HSEsol+SOC run on BaRuP (#129) finished: D(E) averaged from about 0.2 eV below to about 0.2 eV above EF = 0.454 states/eV per atom
MS-PBEl run on LaAu2ZnAl (I-4m2) finished: D(E) averaged from about 0.2 eV below to about 0.2 eV above EF = 0.649 states/eV per atom
r2SCAN run on Mn3Fe3Co(11-20) (#160), 6.1 Å thin film (remark: not the ground state) finished: D(E) averaged from about 0.2 eV below to about 0.2 eV above EF = 0.635 states/eV per atom, spin polarization near EF = -51.95 %, highest spin moment of any atom = 4.197 Bohr magnetons
vdW-DF3-opt1 run on SrCuGe(110) (#109), 7.6 Å thin film finished: D(E) averaged from about 0.2 eV below to about 0.2 eV above EF = 0.679 states/eV per atom
vdW-DF2 run on CaMgIn(10-10) (#189), 13.8 Å thin film (remark: doubtful) finished: D(E) averaged from about 0.2 eV below to about 0.2 eV above EF = 0.640 states/eV per atom
r2SCAN+rVV10 run on CrAl8 (#139) finished: D(E) averaged from about 0.2 eV below to about 0.2 eV above EF = 0.464 states/eV per atom, spin polarization near EF = 5.43 %, highest spin moment of any atom = 3.077 Bohr magnetons
PBEsol run on Hf2PSe(11-20) (#160), 5.4 Å thin film finished: D(E) averaged from about 0.2 eV below to about 0.2 eV above EF = 0.511 states/eV per atom
v2-sregTM run on Mg5Rh4Ga2(001) (#2), 22.4 Å thin film finished: D(E) averaged from about 0.2 eV below to about 0.2 eV above EF = 0.330 states/eV per atom